Computed values

Al2O3 layer on the (0001) surface of Al0.25Ga0.75N, Al atom (bonded to 4 O at 1.77 to 1.90 Å and 1 F at 1.96 Å; bonded to the added F; 1.8 Å into the amorphous Al2O3 from the interface at the Ga face (0001) of Al0.25Ga0.75N) at a Ga dangling bond (backed by three N) with added F (charge 0; 0.2 Å into the Al0.25Ga0.75N from the interface at the Ga face (0001) of Al0.25Ga0.75N) in a stack; PBEsol ΔSCF on HSE06 geometries (remark: atoms' shifts narrowly missed their lab check; one small model of the interface; the glass has partly ordered; the frozen core made Al's shifts 12% off in test molecules; includes this model's interface dipole); Al 2p core-level shift relative to the mean binding energy inside defect-free Al0.25Ga0.75N 1.10 eV; aluminum 2p chemical shift excluding final-state screening, referred to the average photoemission line inside the Al0.25Ga0.75N without the defect 0.43 eV; Al 2p CLS, final-state term (zero at the mean line inside defect-free Al0.25Ga0.75N) 0.67 eV